Q: What does DFT-r2SCAN give for an O atom (bonded to 2 In and 2 Zn; 2.77 Å from the defect) at interstitial H (charge -1; as a hydroxyl; nearest metals Zn at 2.4 Å, Zn at 2.4 Å, Zn at 2.6 Å, In at 2.9 Å and In at 3.0 Å) in amorphous In-Ga-Zn oxide (In:Ga:Zn = 2:1:2) (remark: not checked against measurements; a learned potential made the glass; it may ionize in a larger cell; metals trap two of the electrons, and in HSE06 such forms are almost never as stable as charge +1; includes a lasting rearrangement of the glass; without the cell's charged background, about 0.2 eV higher per unit of positive charge; with the core hole its sign may differ)?
A: The initial-state chemical shift of the O 1s binding energy from its mean in the defect-free film is -0.10 eV and the O 1s binding energy shift without final-state effects, relative to the same atom in the absence of the defect is -0.16 eV.

Q: What does DFT-r2SCAN give for an O atom (bonded to 1 In, 2 Ga and 1 Zn; 2.80 Å from the defect) at an O vacancy (charge 0; the missing O was bonded to 3 In; nearest metals In at 1.7 Å, In at 2.1 Å, In at 2.4 Å, Ga at 2.9 Å and Ga at 3.5 Å) in amorphous InGaZnO4 quenched at 3 K/ps (remark: not checked against measurements; a learned potential made the glass; with the core hole its sign may differ)?
A: The initial-state chemical shift of the O 1s binding energy from its mean in the defect-free film is -0.13 eV and the O 1s binding energy shift without final-state effects, relative to the same atom in the absence of the defect is 0.23 eV.

Q: What does DFT-r2SCAN give for an O atom (of a hydroxyl; neighbours In at 2.18 Å (which has 6 O), In at 2.22 Å (6 O), In at 2.38 Å (7 O); H at 0.980 Å; 0.98 Å from the defect) at interstitial H (charge +1; as a hydroxyl; nearest metals In at 2.6 Å, In at 2.7 Å, In at 2.7 Å, In at 3.0 Å and Ga at 3.0 Å) in indium gallium oxide (amorphous, 1 In per 1 Ga) (remark: not checked against measurements; a learned potential made the glass; includes a lasting rearrangement of the glass; without the cell's charged background, about 0.2 eV higher per unit of positive charge; with the core hole its sign may differ)?
A: The initial-state chemical shift of the O 1s binding energy from its mean in the defect-free film is 1.15 eV and the O 1s binding energy shift without final-state effects, relative to the same atom in the absence of the defect is 0.98 eV.

Task: estimate the DFT-r2SCAN result for an O atom (bonded to 1 In and 2 Ga; 2.94 Å from the defect) at an O vacancy (charge 0; the missing O was bonded to 1 In and 2 Ga; nearest metals Ga at 1.3 Å, Ga at 1.6 Å, In at 2.2 Å, In at 3.4 Å and Ga at 3.4 Å) in amorphous In-Ga-Zn oxide (In:Ga:Zn = 1:4:1) (remark: not checked against measurements; a learned potential made the glass; with the core hole its sign may differ).
Answer: initial-state chemical shift of the O 1s binding energy from its mean in the defect-free film -0.12 eV and O 1s binding energy shift without final-state effects, relative to the same atom in the absence of the defect -0.35 eV

Q: What does DFT-r2SCAN give for an O atom (neighbours Zn at 1.98 Å (which has 5 O), In at 2.19 Å (5 O), In at 2.24 Å (6 O), In at 2.37 Å (6 O); 2.38 Å from the defect) at an O vacancy (charge +2; the missing O was bonded to 2 In and 1 Zn; nearest metals In at 2.1 Å, Zn at 2.2 Å, In at 2.6 Å, In at 3.3 Å and In at 3.4 Å) in amorphous indium gallium zinc oxide with an atomic ratio of In:Ga:Zn = 10:1:1 (remark: not checked against measurements; a learned potential made the glass; without the cell's charged background, about 0.2 eV higher per unit of positive charge; with the core hole its sign may differ)?
A: The initial-state chemical shift of the O 1s binding energy from its mean in the defect-free film is -0.11 eV and the O 1s binding energy shift without final-state effects, relative to the same atom in the absence of the defect is 0.58 eV.

Q: What does DFT-r2SCAN give for an O atom (bonded to 3 In and 1 Zn; 2.59 Å from the defect) at an O vacancy (charge 0; the missing O was bonded to 3 In; nearest metals In at 1.3 Å, In at 1.9 Å, In at 2.6 Å, In at 3.6 Å and Zn at 3.8 Å) in amorphous indium gallium zinc oxide with an atomic ratio of In:Ga:Zn = 3:1:2 (remark: not checked against measurements; a learned potential made the glass; with the core hole its sign may differ)?
A: The initial-state chemical shift of the O 1s binding energy from its mean in the defect-free film is 0.03 eV and the O 1s binding energy shift without final-state effects, relative to the same atom in the absence of the defect is 0.30 eV.

Task: estimate the DFT-r2SCAN result for an O atom (bonded to 3 Ga; 2.62 Å from the defect) at an O vacancy holding two H (charge +2; as one H on metal and a hydroxyl; the missing O was bonded to 1 In and 3 Ga; nearest metals Ga at 1.9 Å, Ga at 2.2 Å, Ga at 2.3 Å, In at 2.5 Å and Ga at 3.6 Å) in indium gallium oxide (amorphous, 1 In per 5 Ga) (remark: not checked against measurements; a learned potential made the glass; without the cell's charged background, about 0.2 eV higher per unit of positive charge; with the core hole its sign may differ).
Answer: initial-state chemical shift of the O 1s binding energy from its mean in the defect-free film 0.29 eV and O 1s binding energy shift without final-state effects, relative to the same atom in the absence of the defect -0.05 eV

Q: What does DFT-r2SCAN give for an O atom (bonded to 2 In and 1 Ga; 3.27 Å from the defect) at interstitial H (charge +1; as a hydroxyl; nearest metals Ga at 2.4 Å, Ga at 2.5 Å, Ga at 2.8 Å, Ga at 2.8 Å and In at 3.2 Å) in amorphous indium gallium zinc oxide with an atomic ratio of In:Ga:Zn = 2:3:1 (remark: not checked against measurements; a learned potential made the glass; without the cell's charged background, about 0.2 eV higher per unit of positive charge; with the core hole its sign may differ)?
A: The initial-state chemical shift of the O 1s binding energy from its mean in the defect-free film is 0.07 eV and the O 1s binding energy shift without final-state effects, relative to the same atom in the absence of the defect is 0.22 eV.

Q: What does DFT-r2SCAN give for an O atom (of a hydroxyl; neighbours Ga at 1.89 Å (which has 4 O), Zn at 2.15 Å (5 O); H at 0.967 Å; 0.97 Å from the defect) at interstitial H (charge +1; as a hydroxyl; nearest metals Ga at 2.3 Å, Zn at 2.6 Å, Ga at 2.9 Å, In at 3.1 Å and Ga at 3.2 Å) in amorphous In-Ga-Zn oxide (In:Ga:Zn = 2:2:1) (remark: not checked against measurements; a learned potential made the glass; includes a lasting rearrangement of the glass; without the cell's charged background, about 0.2 eV higher per unit of positive charge; with the core hole its sign may differ)?
A: The initial-state chemical shift of the O 1s binding energy from its mean in the defect-free film is 0.88 eV and the O 1s binding energy shift without final-state effects, relative to the same atom in the absence of the defect is 0.71 eV.

Task: estimate the DFT-r2SCAN result for an O atom (bonded to 2 In, 1 Ga and 1 Zn; 2.75 Å from the defect) at interstitial H (charge +1; as a hydroxyl; nearest metals In at 2.6 Å, Ga at 2.6 Å, In at 2.7 Å, Ga at 2.8 Å and In at 2.8 Å) in amorphous In-Ga-Zn oxide (In:Ga:Zn = 2:1:1) (remark: not checked against measurements; a learned potential made the glass; without the cell's charged background, about 0.2 eV higher per unit of positive charge; with the core hole its sign may differ).
Answer: initial-state chemical shift of the O 1s binding energy from its mean in the defect-free film -0.06 eV and O 1s binding energy shift without final-state effects, relative to the same atom in the absence of the defect -0.03 eV

Task: estimate the DFT-r2SCAN result for an O atom (bonded to 2 In, 1 Ga and 1 Zn; 2.85 Å from the defect) at an O vacancy holding one H (charge +1; as H on metal; the missing O was bonded to 2 In, 1 Ga and 1 Zn; nearest metals In at 2.1 Å, Ga at 2.1 Å, In at 2.2 Å, Zn at 2.4 Å and Zn at 3.4 Å) in amorphous indium gallium zinc oxide with an atomic ratio of In:Ga:Zn = 4:1:1 (remark: not checked against measurements; a learned potential made the glass; without the cell's charged background, about 0.2 eV higher per unit of positive charge; with the core hole its sign may differ).
Answer: initial-state chemical shift of the O 1s binding energy from its mean in the defect-free film 0.75 eV and O 1s binding energy shift without final-state effects, relative to the same atom in the absence of the defect 0.64 eV

Q: What does DFT-r2SCAN give for an O atom (bonded to 3 In and 1 Ga; 2.93 Å from the defect) at an O vacancy holding one H (charge +1; as H on metal; the missing O was bonded to 2 In and 1 Ga; nearest metals Ga at 1.6 Å, In at 2.1 Å, In at 2.9 Å, In at 3.1 Å and Ga at 3.2 Å) in amorphous indium gallium zinc oxide with an atomic ratio of In:Ga:Zn = 4:2:3 (remark: not checked against measurements; a learned potential made the glass; without the cell's charged background, about 0.2 eV higher per unit of positive charge; with the core hole its sign may differ)?
A: The initial-state chemical shift of the O 1s binding energy from its mean in the defect-free film is 0.37 eV and the O 1s binding energy shift without final-state effects, relative to the same atom in the absence of the defect is -0.05 eV.

Q: What does DFT-r2SCAN give for an O atom (bonded to 3 Ga; 3.30 Å from the defect) at an O vacancy (charge 0; the missing O was bonded to 3 Ga; nearest metals Ga at 1.4 Å, Ga at 1.6 Å, Ga at 2.3 Å, Zn at 3.2 Å and Ga at 3.3 Å) in amorphous Ga-Zn oxide (Ga:Zn = 2:1) (remark: not checked against measurements; a learned potential made the glass; with the core hole its sign may differ)?
A: The initial-state chemical shift of the O 1s binding energy from its mean in the defect-free film is -0.01 eV and the O 1s binding energy shift without final-state effects, relative to the same atom in the absence of the defect is 0.22 eV.

Q: What does DFT-r2SCAN give for an O atom (bonded to 2 In and 1 Ga; 3.38 Å from the defect) at interstitial H (charge -1; as H on metal; nearest metals In at 1.8 Å, In at 2.0 Å, Ga at 2.8 Å, In at 3.0 Å and Ga at 3.1 Å) in indium gallium oxide (amorphous, 3 In per 1 Ga) (remark: not checked against measurements; a learned potential made the glass; usually not the lowest form at this charge; without the cell's charged background, about 0.2 eV higher per unit of positive charge; with the core hole its sign may differ)?
A: The initial-state chemical shift of the O 1s binding energy from its mean in the defect-free film is -0.10 eV and the O 1s binding energy shift without final-state effects, relative to the same atom in the absence of the defect is -0.31 eV.

Task: estimate the DFT-r2SCAN result for an O atom (bonded to 3 Ga; 3.72 Å from the defect) at interstitial H (charge -1; as a hydroxyl; nearest metals Ga at 2.4 Å, Ga at 2.4 Å, Ga at 2.8 Å, Ga at 3.2 Å and Ga at 3.4 Å) in glassy Ga2O3 (remark: not checked against measurements; a learned potential made the glass; metals trap two of the electrons, and in HSE06 such forms are almost never as stable as charge +1; includes a lasting rearrangement of the glass; without the cell's charged background, about 0.2 eV higher per unit of positive charge; with the core hole its sign may differ).
Answer: initial-state chemical shift of the O 1s binding energy from its mean in the defect-free film -0.62 eV and O 1s binding energy shift without final-state effects, relative to the same atom in the absence of the defect -0.10 eV

Task: estimate the DFT-r2SCAN result for an O atom (bonded to 4 In; 3.82 Å from the defect) at interstitial H (charge -1; as a hydroxyl; nearest metals In at 2.5 Å, Ga at 2.5 Å, In at 2.6 Å, In at 2.6 Å and In at 2.9 Å) in indium gallium oxide (amorphous, 2 In per 1 Ga) (remark: not checked against measurements; a learned potential made the glass; it may ionize in a larger cell; metals trap two of the electrons, and in HSE06 such forms are almost never as stable as charge +1; includes a lasting rearrangement of the glass; without the cell's charged background, about 0.2 eV higher per unit of positive charge; with the core hole its sign may differ).
Answer: initial-state chemical shift of the O 1s binding energy from its mean in the defect-free film -0.15 eV and O 1s binding energy shift without final-state effects, relative to the same atom in the absence of the defect 0.12 eV

Task: estimate the DFT-r2SCAN result for an O atom (bonded to 1 In, 1 Ga and 1 Zn; 3.19 Å from the defect) at an O vacancy holding one H (charge +1; as H on metal; the missing O was bonded to 1 In, 2 Ga and 1 Zn; nearest metals Ga at 1.8 Å, Ga at 2.1 Å, In at 2.2 Å, Zn at 2.4 Å and Zn at 3.6 Å) in amorphous indium gallium zinc oxide with an atomic ratio of In:Ga:Zn = 1:2:1 (remark: not checked against measurements; a learned potential made the glass; without the cell's charged background, about 0.2 eV higher per unit of positive charge; with the core hole its sign may differ).
Answer: initial-state chemical shift of the O 1s binding energy from its mean in the defect-free film -0.23 eV and O 1s binding energy shift without final-state effects, relative to the same atom in the absence of the defect 0.26 eV

Q: What does DFT-r2SCAN give for an O atom (bonded to 1 Ga and 3 Zn; 2.82 Å from the defect) at interstitial H (charge -1; as H on metal; nearest metals Ga at 1.6 Å, Zn at 2.4 Å, Ga at 3.0 Å, Ga at 3.2 Å and Zn at 3.3 Å) in gallium zinc oxide (amorphous, 1 Ga per 1 Zn) (remark: not checked against measurements; a learned potential made the glass; usually not the lowest form at this charge; without the cell's charged background, about 0.2 eV higher per unit of positive charge; with the core hole its sign may differ)?
A: The initial-state chemical shift of the O 1s binding energy from its mean in the defect-free film is 0.36 eV and the O 1s binding energy shift without final-state effects, relative to the same atom in the absence of the defect is -0.03 eV.

Task: estimate the DFT-r2SCAN result for an O atom (bonded to 3 Ga; 2.71 Å from the defect) at an O vacancy (charge 0; the missing O was bonded to 2 In and 2 Ga; nearest metals In at 2.1 Å, In at 2.1 Å, Ga at 2.1 Å, Ga at 2.4 Å and In at 3.5 Å) in amorphous In-Ga-Zn oxide (In:Ga:Zn = 3:2:1) (remark: not checked against measurements; a learned potential made the glass; with the core hole its sign may differ).
Answer: initial-state chemical shift of the O 1s binding energy from its mean in the defect-free film 0.79 eV and O 1s binding energy shift without final-state effects, relative to the same atom in the absence of the defect 0.34 eV

Task: estimate the DFT-r2SCAN result for an O atom (bonded to 4 Zn; 3.68 Å from the defect) at interstitial H (charge -1; as H on metal; nearest metals Zn at 1.6 Å, In at 2.1 Å, Zn at 2.6 Å, Zn at 3.2 Å and Zn at 3.2 Å) in indium zinc oxide (amorphous, 1 In per 5 Zn) (remark: not checked against measurements; a learned potential made the glass; usually not the lowest form at this charge; without the cell's charged background, about 0.2 eV higher per unit of positive charge; with the core hole its sign may differ).
Answer: initial-state chemical shift of the O 1s binding energy from its mean in the defect-free film 0.06 eV and O 1s binding energy shift without final-state effects, relative to the same atom in the absence of the defect -0.06 eV

Task: estimate the DFT-r2SCAN result for an O atom (of a hydroxyl; neighbours Zn at 2.14 Å (which has 4 O), In at 2.20 Å (6 O), In at 2.40 Å (6 O); H at 1.002 Å; 1.0 Å from the defect) at interstitial H (charge -1; as a hydroxyl; nearest metals In at 2.2 Å, Zn at 2.4 Å, Zn at 2.5 Å, In at 2.5 Å and In at 2.9 Å) in amorphous indium gallium zinc oxide with an atomic ratio of In:Ga:Zn = 5:1:6 (remark: not checked against measurements; a learned potential made the glass; metals trap two of the electrons, and in HSE06 such forms are almost never as stable as charge +1; includes a lasting rearrangement of the glass; without the cell's charged background, about 0.2 eV higher per unit of positive charge; with the core hole its sign may differ).
Answer: initial-state chemical shift of the O 1s binding energy from its mean in the defect-free film 0.73 eV and O 1s binding energy shift without final-state effects, relative to the same atom in the absence of the defect 0.73 eV

Q: What does DFT-r2SCAN give for an O atom (bonded to 3 Ga; 2.90 Å from the defect) at interstitial H (charge +1; as a hydroxyl; nearest metals Ga at 2.5 Å, Zn at 2.6 Å, Ga at 2.8 Å, Ga at 3.4 Å and Zn at 3.5 Å) in gallium zinc oxide (amorphous, 5 Ga per 1 Zn) (remark: not checked against measurements; a learned potential made the glass; includes a lasting rearrangement of the glass; without the cell's charged background, about 0.2 eV higher per unit of positive charge; with the core hole its sign may differ)?
A: The initial-state chemical shift of the O 1s binding energy from its mean in the defect-free film is 0.58 eV and the O 1s binding energy shift without final-state effects, relative to the same atom in the absence of the defect is 0.11 eV.

Task: estimate the DFT-r2SCAN result for an O atom (bonded to 2 In and 1 Ga; 3.29 Å from the defect) at interstitial H (charge +1; as a hydroxyl; nearest metals In at 2.6 Å, In at 2.7 Å, In at 2.8 Å, Ga at 2.8 Å and In at 3.0 Å) in amorphous In-Ga-Zn oxide (In:Ga:Zn = 3:1:1) (remark: not checked against measurements; a learned potential made the glass; without the cell's charged background, about 0.2 eV higher per unit of positive charge; with the core hole its sign may differ).
Answer: initial-state chemical shift of the O 1s binding energy from its mean in the defect-free film -0.03 eV and O 1s binding energy shift without final-state effects, relative to the same atom in the absence of the defect 0.05 eV

Task: estimate the DFT-r2SCAN result for an O atom (bonded to 3 In; 2.97 Å from the defect) at an O vacancy (charge +2; the missing O was bonded to 4 In; nearest metals In at 2.0 Å, In at 2.4 Å, In at 2.5 Å, In at 2.7 Å and In at 3.2 Å) in glassy In2O3 (remark: not checked against measurements; a learned potential made the glass; includes a lasting rearrangement of the glass; without the cell's charged background, about 0.2 eV higher per unit of positive charge; with the core hole its sign may differ).
Answer: initial-state chemical shift of the O 1s binding energy from its mean in the defect-free film -0.19 eV and O 1s binding energy shift without final-state effects, relative to the same atom in the absence of the defect -0.33 eV